Simulation summary

Calculations on trigonal Rh3Zn2Ga in P-3m1 with r²SCAN yield a formation energy from the elements of -0.6 eV/atom.

With r2SCAN+rVV10, we obtain for monoclinic Ba2Rh in C2/m a volume of 39 Å3/atom.

Calculations on tetragonal Fe2CoIr9 in P4/mmm with r²SCAN yield an iron 3d density of states at the Fermi energy per eV per iron atom of 0.48, a cobalt 3d density of states at the Fermi energy per eV per cobalt atom of 0.63 and an iridium 5d density of states at the Fermi energy per eV per iridium atom of 0.79.

Calculations on orthorhombic InGa4 in Fmmm with r²SCAN yield a width of the hyperbolic region of 0.00 eV and an absorptive part ε2 of the interband dielectric function averaged from 800 to 2500 nm of 69.

With r²SCAN, we obtain for KFeVS3 in P21/m a mean K Bader volume of 20.9 Å³, a mean Fe Bader volume of 11.4 Å³, a mean V Bader volume of 9.8 Å³ and a mean S Bader volume of 27.0 Å³.

With r²SCAN, we obtain for hexagonal Mg3PtAl3Si2 in P-62m a CIELAB lightness L* of 81, an a* coordinate in CIELAB color space of 3, a CIELAB b* of 4 and a C* value in CIELAB color space of 5.

With r²SCAN, we obtain for Zr2AlGe in P21/m an elastic modulus c46 of 27.6 GPa.

With r²SCAN, we obtain for tetragonal SrAuZnGe2 in I-4m2 a bulk resistivity times mean free path along the axis where the product is largest of 21.1 ×10⁻¹⁶ Ω m².

With HSE, we obtain for trigonal RbInVCl6 in P-31c a maximum absolute local magnetic moment on V (atomic-sphere integration) of 2.49 μB.

Calculations on trigonal AgIrSbO6 in P-31c with r²SCAN yield a Pugh ratio (K/G) of 2.94, a speed of sound (longitudinal) of 4.11 km s⁻¹, a shear sound velocity of 1.99 km s⁻¹, a Debye-averaged speed of sound of 2.24 km s⁻¹, a Debye temperature of 286 K and a κL,min of 0.83 W/mK.

Calculations on tetragonal Sr2Pd4In3Bi in P-4m2 with r²SCAN yield a mass per unit volume of 7.97 g cm⁻³.

Calculations on tetragonal TiVPt6 in P4/mmm with r²SCAN yield a formation energy from the elements of -0.7 eV/atom.

Calculations on HgPtBr5 in C2/c with r2SCAN+rVV10 yield a mean atoms-in-molecules (AIM) charge on Hg of 0.74 e, a mean atoms-in-molecules (AIM) charge on Pt of 0.54 e and a mean atoms-in-molecules (AIM) charge on Br of -0.26 e.

With r2SCAN+rVV10, we obtain for monoclinic Na2(NH3)8P3H3 in P2_1/m an energy separation ΔE to the next valence band of 0.01 eV.

Calculations on hexagonal YMgGa in P6_3/mmc with r²SCAN yield an ε2 at 3 eV excluding the intraband (Drude) term of 21 and an ε2 at 5 eV excluding the intraband (Drude) term of 6.8.

With r²SCAN, we obtain for orthorhombic LiYbPd2Sn4 in Amm2 a CIELAB lightness L* of 78, an a* coordinate in CIELAB color space of -2, a CIELAB b* of 2 and a C* value in CIELAB color space of 2.

With r²SCAN, we obtain for Zr4NS in I41md a volume-normalized absorption cross section of a small nanosphere in water (400–700 nm) of 15 μm²/μm³ and a volume-normalized absorption cross section of a small nanosphere in water (700–1350 nm) of 5.9 μm²/μm³.

With r²SCAN, we obtain for cubic MgCdCr4Se8 in F-43m a magnetic moment at the Cr site of 2.95 μB.

With r²SCAN, we obtain for tetragonal FrReF8 in P4/nmm an energy above the convex hull of 0.0 meV per atom, a mass per unit volume of 5.62 g cm⁻³ and a DFT+SOC formation energy of -2.465 eV/atom.

With r2SCAN+rVV10 shifted to the HSE06 gap, we obtain for tetragonal Rb2TiCl5F in I4mm a static index of refraction (electronic only) of 1.81, an electronic dielectric constant of 3.26, a RI at 589 nm of 1.87, a birefringence in the long-wavelength limit of 0.066, a 589 nm birefringence of 0.084 and an Abbe value of 16.

With r²SCAN, we obtain for CaMg2Au in Cmcm a volume-normalized absorption cross section of a small nanosphere in water (400–700 nm) of 21 μm²/μm³ and a volume-normalized absorption cross section of a small nanosphere in water (700–1350 nm) of 4.3 μm²/μm³.

With r²SCAN, we obtain for hexagonal Nb2RhGa3 in P6_3/mmc a bulk elastic modulus of 184 GPa.

With r2SCAN+rVV10, we obtain for tetragonal Ga2TeSe2 in I4_1md a Te 5p-band center vs. VBM (occupied states) of -1.53 eV, a n(Se 4p) per atom summed over filled states of 4.4 and a Se 4p-band center vs. VBM (occupied states) of -2.79 eV.

With r²SCAN, we obtain for monoclinic Sr2ScZrO6 in C2/m a plasma frequency of 1.51 eV, an RMS Fermi velocity of 1.37 ×10⁵ m/s, a figure of merit ρ0λ of 31.8 ×10⁻¹⁶ Ω m², a lowest plasma frequency ωp of 1.39 eV, a largest principal value of ωp of 1.59 eV and a ρ × λ (best axis) of 29.5 ×10⁻¹⁶ Ω m².